Computed values

Within PBE+D3, Si5GeN8 in Pm ((001) in-plane biaxial strain of +1%) is found to have a me* of 0.52 m0.
Within DFT-PBE, CdZn4S4Se in R3m is found to have a me* of 0.15 m0.
MgHgHF3 in Cmcm was studied in optB88-vdW, where its me* equals 0.70 m0.
Within DFT-r2SCAN, B-Ta2O5 is found to have a me* of 1.98 m0.
ScNbCo2Bi2 in R3m was studied in DFT-PBEsol, where its me* equals 0.97 m0.
H2ZnSO5 in P-1 ((100) in-plane biaxial strain of -1.2%) was studied in DFT-PBEsol, where its me* equals 0.49 m0.
Ga3Al2P2Sb3 in Imm2 was studied in PBE+D3, where its me* equals 0.06 m0.
Within PBE+D3(BJ), Si3Ge3N8 in R3 is found to have a me* of 0.35 m0.
Ga3AlS6 in R3 was studied in DFT-PBE, where its me* equals 0.12 m0.
cubic MgPb2TeO6 was studied in DFT-r2SCAN, where its me* equals 0.49 m0.
Cs2TiBrI5 in I4mm was studied in DFT-PBEsol (remark: doubtful), where its me* equals 1.17 m0.
Within DFT-PBE, a 2D sheet of GeSb2Te4 is found to have a me* of 0.09 m0.